Calculated properties

PtAl2 [Fm-3m], Sb on Pt's site by optB86b-vdW on r2SCAN geometries (remark: not checked against measurements) -> solution energy of Sb relative to bulk Sb and bulk Pt 2.45 eV
an O vacancy near the interface of HfO2 on Ga-terminated GaAs(001), 0.4 Å into the amorphous HfO2 from interface 2, the lower cation-terminated (001) face of GaAs against HfO2, at a site bonded to 2 Ga + 1 Hf by HISS (remark: one site in one model; one charge is only metastable; the same calculation in HSE06 missed its lab check) -> Et − Ev (+1/0), GaAs -0.02 eV, Et − Ev (0/-1), GaAs 2.08 eV, Et − Ev (0/-2), GaAs 2.00 eV, Et − Ev (-1/-2), GaAs 1.92 eV
(2×1)-reconstructed Si(100) surface with each dimer atom capped by one F, surface F atom (bonded to Si of the adsorbate; 0.1 Å below the adsorbate-free surface's top heavy atom) beside reacted trisilylamine (split into FH8NSi3 (with F from the slab, with no bond to the surface) and H (on Si)), adsorbate coverage of 0.85 per nm² by HSE06 ΔSCF on r2SCAN+rVV10 geometries (remark: its lab check passed, but had no case like this; other products may be lower) -> F 1s core-level binding energy (CLBE, from the surface's pre-adsorption vacuum level, aligned to one measured peak) 691.84 eV
cyclo[CCCCHCH] on ZrAl3(110) (D0₂₃ phase), Al-terminated by optB88-vdW//rev-vdW-DF2 (remark: the same calculation in rev-vdW-DF2 missed its lab check) -> formation energy referenced to gas-phase CH4 and H2 6.43 eV
a-HfO2, initially bare, after adding HCl at 0.8 nm⁻², recoil ejection of HfCl from the surface, single-trajectory MD, 25.37 eV recoil of the whole HfCl group along the outward surface normal, 5 Hf-O bonds to the surface, Hf 2.21 Å below the highest atom, 1.19 nm² cell, 0 K, departing fragment including ligands taken along by the kicked atoms and excluding any that broke off by r2SCAN molecular dynamics (remark: may be off, as the trajectory didn't conserve energy well; a learned potential made the glass) -> fragment magnetic moment from atomic-sphere integration, t = 11.8 fs 0.00 μB, fragment magnetic moment from atomic-sphere integration, t = 22.3 fs 0.00 μB, fragment magnetic moment from atomic-sphere integration, t = 34.3 fs 0.00 μB, fragment magnetic moment from atomic-sphere integration, t = 47.8 fs 0.00 μB, fragment magnetic moment from atomic-sphere integration, t = 62.8 fs 0.00 μB, fragment magnetic moment from atomic-sphere integration, t = 80.8 fs 0.00 μB
In-Ga-Zn oxide (amorphous, 1:3:6 metal atomic ratio), O atom (bonded to 1 Ga and 3 Zn; 3.44 Å from the defect) at an O vacancy (charge +2; the missing O was bonded to 2 Ga and 1 Zn; nearest metals Ga at 1.8 Å, Zn at 1.9 Å, Ga at 2.7 Å, In at 3.1 Å and Zn at 3.1 Å) by DFT (r2SCAN) (remark: not checked against measurements; a learned potential made the glass; without the cell's charged background, about 0.2 eV higher per unit of positive charge; with the core hole its sign may differ) -> O 1s BE shift (initial state only) vs. mean O BE of the defect-free film -0.45 eV, ΔEB(O 1s, initial state) with respect to the same site in the defect-free cell -0.39 eV
perovskite BaTiO3 with 2 Na for Ba and 2 Nb for Ti in 8 formula units, one quasi-random cell, stress-free, space group Cm by r2SCAN+rVV10 (remark: not checked against measurements) -> Ba effective coordination number 11.8, maximum atomic displacement of Ba relative to its ideal position 0.13 Å, ⟨Ti–X⟩ bond length 1.940 Å, length of the shortest bond to any titanium atom 1.810 Å, Ti effective coordination number 5, maximum atomic displacement of Ti relative to its ideal position 0.24 Å
AlH(CH3)Cl_ads → Al(CH3)Cl_ads + H_ads on aluminum-terminated Ni2Al3(10-11) by r2SCAN+rVV10//rev-vdW-DF2 (remark: the same calculation in rev-vdW-DF2 missed its lab check) -> Ea from the adsorbed reactant 0.53 eV, apparent activation energy relative to the gas-phase reactant -1.92 eV
reaction Ni(dmap)2* → Ni(dmap)* + dmap* on Ni/Si-terminated NiSi(111) precovered with 13.0 Si per nm², 1.54 nm² cell, dmap: 1-dimethylamino-2-propoxide by RPBE//rev-vdW-DF2 (remark: the search may have missed a lower arrangement of the layer) -> Ea from the adsorbed reactant 0.35 eV, apparent activation energy relative to the gas-phase reactant 0.10 eV
NH3* + Br* → NH2* + HBr* on Mo/Si-terminated tetragonal MoSi2(110) by harmonic transition-state theory on rev-vdW-DF2 (remark: this method missed its lab check on barriers) -> base-10 logarithm of the per-site forward rate constant in s⁻¹ at 200 °C and unit coverages -3.9, base-10 logarithm of the per-site forward rate constant in s⁻¹ at 300 °C and unit coverages -1.2, base-10 logarithm of the per-site forward rate constant in s⁻¹ at 400 °C and unit coverages 0.7, common logarithm of the rate constant of the back reaction in s⁻¹ per site, at 300 °C and unit coverages 10.0
hydrogen loss from adsorbed Si3H8 (Si3H8* → SiH3SiHSiH3* + H*) on the Si-terminated C54-TiSi2(111) slab carrying 10.3 preadsorbed CH3/nm², 1.36 nm² surface supercell by RPBE//rev-vdW-DF2 (remark: the layer has a lower arrangement that the search missed; the surface itself rearranges; the layer rearranges into a lower form than its reference; may include a further rebuilding of the surface; the barrier may be too low, as DFT didn't follow the whole path) -> apparent activation energy relative to the gas-phase reactant 2.41 eV
H adsorbed on clean Rh(100), coverage 20.9 nm⁻², surface unit cell of 1.15 nm² by r2SCAN+rVV10 (remark: its electronic state is in doubt; r2SCAN+rVV10's magnetism here may be an artefact; this method missed its lab check on level shifts) -> work function 5.50 eV, ΔΦ relative to the unmodified surface 0.29 eV
low-cristobalite SiO2(101) (single-silanol coverage: 4.9 nm⁻²), band of the antisymmetric deformation of CH3 bonded to Si (6 modes per cell) at the reacting site after the step O-H* + SiMe3(NMe2) → O-SiMe3* + HNMe2, 1.6 nm² supercell by DFT (PBEsol) (remark: not checked against measurements; the product may have lower forms; rough, from few k-points) -> IR intensity per cell summed over both in-plane directions 9.0 km/mol
OH-covered bixbyite In2O3(111), bridging OH site density 3.4 per nm², reaction O-ZnMe* + H2O → O-Zn(OH)* + CH4 (co-reactant's ligand exchange; following O-H* + ZnMe2 → O-ZnMe* + CH4; the grafted Zn is bonded to one O and one OH of the surface), surface cell area 1.78 nm² by transition-state theory on rev-vdW-DF2//r2SCAN+rVV10 (remark: r2SCAN+rVV10 missed its lab check on barriers) -> log10 k (s⁻¹) for barrier crossing from the adsorbed state, 400 °C 2.7
pre-reaction complex of the gas-phase protolysis MoCl4 + CH3SH → Mo(CH3S)Cl3 + HCl, triplet multiplicity by PBE0-D3(BJ)//ωB97X-D3(BJ) (remark: not checked against measurements) -> H(298 K) − ΣH(free reactants, 298 K) -76.2 kJ mol⁻¹
reaction Si3H8* → SiH3SiH2SiH2* + H* on Si-terminated MnP-type RhSi(011) (axes b < a < c) precovered with 4.4 CH2CHCH2 per nm², 1.58 nm² surface supercell by optB88-vdW//rev-vdW-DF2 (remark: not checked against measurements; a bond is so stretched that an adsorbate may be little more than its pieces; the layer rearranges into a higher form than its reference, and a lower one may exist) -> energy of reaction with all species adsorbed separately -0.77 eV
layered hexagonal AlN co-doped with 16.7 cat% Mg and 16.7 cat% Zr, held flat, +1% biaxial strain relative to the wurtzite phase's (0001) plane, one Al32Mg8Zr8N48 SQS cell by r2SCAN+rVV10 (remark: not checked against measurements) -> a-axis length 3.275 Å, lattice constant c 4.491 Å
Ti3AlC(001)–amorphous HfO2–Ti3AlC(001) junction, O atom (bonded to 4 Hf at 2.03 to 2.46 Å; 3.2 Å from the defect's centre; 4.5 Å into the amorphous HfO2 from the electrode's outer plane) at Cl on O's site (1.9 Å into the amorphous HfO2 from the electrode's outer plane) in a stack by r2SCAN ΔSCF (remark: atoms' shifts narrowly missed their lab check; one small model of the interface; the stack's own moments are left out; the oxide's binding energies are probably too high) -> O 1s core-electron binding energy (CEBE) from the Fermi level, with one-line calibration to experiment 531.25 eV
SiH2(NEt2)2 adsorbed on Si0.5Ge0.5(100), with OH on each dimer's Si and H on its Ge, on alternate sides of the row, intact molecule, surface coverage 0.41 nm^-2 by r2SCAN+rVV10 (remark: one random arrangement of the alloy) -> total Bader charge summed over the adsorbate atoms, net of nuclear charge 0.07 e, adsorption-induced vacuum level shift -0.35 eV
bare Mo(110), N atom (in C3H11AlN; bonded to 3 C and Al) of reacted AlH3(NMe3) (split into C3H11AlN (on Mo) and H (on Mo)), coverage 0.89 per nm² by r2SCAN ΔSCF on r2SCAN+rVV10 geometries (remark: not checked against measurements; other products may be lower; the hole is probably overscreened in this small cell) -> core-level N 1s binding-energy shift (relative to N bonded to 3 C and Al in gaseous AlH3(NMe3), after adding the adsorbate-free surface's work function) 0.18 eV, final-state (screening) part of the N 1s shift (relative to N bonded to 3 C and Al in gaseous AlH3(NMe3), after adding the adsorbate-free surface's work function) -1.77 eV
polar o-phase (Pca21) Hf0.5Zr0.5O2 (101) film with 8 layers of metal ions and vacuum on both sides, polar axis along [001], Hf and Zr ordered in alternate layers, 1×2 supercell, OH⁻ and H⁺ adsorbed on the positive and negative faces respectively, 3 of each per 74 Å² by PBEsol on r2SCAN+rVV10 geometries (remark: not checked against measurements; includes the effect of the field from its faces' net charge; the bare film is only metastable) -> H2O adsorption energy per pair of charges placed on the faces, relative to the clean slab (negative if exothermic) -2.316 eV
tetragonal SrTiO3 [I4/mcm], Pd on Ti's site, charge -1, spin 1/2, about C1 symmetry, nucleus: Sr with 12 O at 2.56 to 2.90 Å, 3.39 Å from the atom with the most spin by PBEsol on HSE06 geometries (remark: some of the distortion may be the host's own; the sign means little, as η is near 1) -> ⁸⁷Sr QCC (eQV_zz/h) -11.7 MHz
the reaction Ni(CH3N(CH2)CH2CH2N(CH3)CH3)* → Ni* + CH3N(CH2)CH2CH2N(CH3)CH3* on Al-terminated NiAl(100) by harmonic transition-state theory on optB88-vdW//rev-vdW-DF2 (remark: the same calculation in rev-vdW-DF2 missed its lab check on barriers; the barrier may be far too high, as the top wasn't joined to the reactant; no saddle, as the path falls straight to the products) -> log10(k1/s⁻¹), forward step, T = 200 °C 6.2, log10(k1/s⁻¹), forward step, T = 300 °C 7.4, log10(k1/s⁻¹), forward step, T = 400 °C 8.2, common logarithm of the rate constant of the back reaction in s⁻¹ per site, at 300 °C and unit coverages 9.9
fluorinated rutile SnO2(110) slab with 4.7 singly coordinated and 4.7 bridge-bonded F atoms per nm² of surface, Cl atom (in Cl2MoO2; bonded to Mo; one of 2 alike) of reacted MoO2Cl2 (turned into Cl2FMoO2 (with F from the slab, on F and Sn)), adsorbate coverage of 0.78 per nm² by r2SCAN on r2SCAN+rVV10 geometries (remark: other products may be lower) -> net Bader charge of the chlorine atom in the ground state -0.43 e, Cl Bader charge (core-hole state, incl. hole charge) 0.14 e, ΔN_Bader of the adsorbate (core-hole state minus ground state, overestimates charge transfer) 0.20, initial-state ΔBE(Cl 2p3/2) range across like atoms (max − min) 0.18 eV
Si(GeH3)3-H cluster modelling SiGe, with its Si-H bond oxidized by CH3C(O)OOH + HF in aqueous solution, 3 extra waters included explicitly, relative to the preassociated etchant at 1 M, single-step oxidation path by LC-ωPBE-D3(BJ)/SMD//B3LYP-D4 (remark: this method missed its lab check) -> Gibbs free energy barrier at 25 °C (largest rise from the reactants or any preceding minimum) 155.4 kJ mol⁻¹, log10(k_Eyring/s⁻¹) per bond at 25 °C with 1 mol/L pre-associated etchant -14.4
an N vacancy near the interface of Al2SiO5 on GaN(0001), 0.8 Å into the GaN from interface 2, the N face, (000-1), of GaN against Al2SiO5, at a site bonded to 3 Ga + 1 Si by hybrid DFT (HSE06) (remark: one site in one model; one charge is only metastable; not converged with the cell's size; this method missed its lab check) -> vertical charge transition level above the GaN VBM (charge -3 → -2) 3.78 eV, Franck-Condon relaxation energy in charge state -2 after the vertical transition from -3 0.68 eV, 1D configuration coordinate offset ΔQ, charge states -2/-3 2.8 amu^½ Å
hydroxylated monoclinic ZrO2(-111), with 4.5 bridging OH per nm², C atom (in C12H10Co2O6; bonded to H, C and 2 Co) of reacted dicobalt hexacarbonyl tert-butylacetylene (rearranged), coverage 0.75 per nm² by r2SCAN ΔSCF on r2SCAN+rVV10 geometries (remark: not checked against measurements; other products may be lower) -> core-level C 1s binding-energy shift (relative to C bonded to H, C and 2 Co in gaseous CCTBA) -0.62 eV, initial-state part of the C 1s shift (relative to C bonded to H, C and 2 Co in gaseous CCTBA) 0.46 eV, final-state (screening) part of the C 1s shift (relative to C bonded to H, C and 2 Co in gaseous CCTBA) -1.08 eV
In-Ga-Zn oxide (amorphous, 5:1:6 metal atomic ratio), O atom (bonded to 2 In, 1 Ga and 1 Zn at 1.86 to 2.35 Å), sample 5, generated by quenching, no defect introduced by DFT (r2SCAN) (remark: such values missed their lab check; a learned potential made the glass) -> nuclear quadrupole coupling constant C_Q of ¹⁷O 2.74 MHz, quadrupolar asymmetry 0.84
TiAl [P4/mmm], isolated 3.01 nm thick (111) slab, orientations relative to the four-atom cell axes, thickness of 13 atomic planes, conduction along [1-10] at 300 K by PBEsol on rescaled r2SCAN geometries (remark: not checked against measurements; functionals differ widely on its moments) -> conductance per unit width in the ballistic limit 23.0 G₀/nm, ballistic conductance per unit cross-sectional area 0.597 ×10¹⁵ S/m², ballistic conductance per unit area normalised by its bulk value 0.672, conductivity ratio σ/σ_bulk assuming equal, constant relaxation times 0.485, majority-spin fraction of the ballistic conductance 48 %
α-Al2O3 [R-3c], C on Al's site, net spin 0 μB at charge +1 and 1 μB at charge 0 by hybrid DFT (HSE06) (remark: such values missed their lab check) -> spectral width of the emission at T = 0 K (e⁻ capture, initial q = +1) 0.79 eV, emission linewidth at 0 K for hole capture by the 0 charge state 0.96 eV
AlAs (F-43m) with Sn replacing 1.56% of the Al atoms (3.4×10²⁰ cm⁻³), regularly spaced neutral dopants, constrained to the pristine r2SCAN cell, no SO coupling by TASK on r2SCAN geometries (remark: not checked against measurements; dopant states pin the Fermi level, so the carrier count is an estimate) -> host-core-aligned shift of the valence band maximum (VBM) with doping -0.009 eV, unfolded weight at the valence band edge Ev 99 %, Sn share of the VB edge 0.6 %, VBM spin splitting (minority − majority) 0.006 eV, doping-induced conduction band edge shift (aligned at the host cores) -0.025 eV, Bloch character retained by the conduction band edge 100 %
interstitial carbon near the 4H-SiC(0001)/Al2O3 interface, C-face (000-1) 4H-SiC/a-Al2O3 interface 2, 0.6 Å on the Al2O3 side, bonded to 1 C + 1 O in the +2 state and to 1 Al + 1 C + 1 O in the -4 state by hybrid DFT (HSE06) (remark: one site in one model; a metastable level; the glass itself may hold the carrier; includes a wider rearrangement of the stack; this method missed its lab check) -> 0/-1 trap level above the valence band edge of 4H-SiC 3.00 eV, thermodynamic charge-transition level ε(0/-1) below the conduction-band minimum of 4H-SiC 0.14 eV, E(0/-1) − EV, with EV of amorphous Al2O3 5.38 eV, energy from the 0/-1 transition level up to the amorphous Al2O3 CBM 0.05 eV